First-principles data

Task: estimate the r2SCAN+D3(BJ) result for trigonal Sn₄S₃Se₄Te [#156] (under uniaxial strain of +3% in the [0001] direction).
Answer: V/N 26.4 Å^3/atom

Q: What does MACE-MPA-0 (machine-learned potential) give for zinc-blende gallium arsenide (-3% biaxial strain in (001), no Poisson relaxation)?
A: The energy relative to the unstrained structure is 21.27 meV per atom and the half-trace of the in-plane stress tensor (compression negative) is -5.156 GPa.

Task: estimate the GGA-PBEsol result for an ultrathin sheet of ReSSe (remark: doubtful).
Answer: workfunction 4.32 eV

Task: estimate the optB86b-vdW result for hexagonal La₇Pt₃ [#186].
Answer: calculated band gap Eg 0.00 eV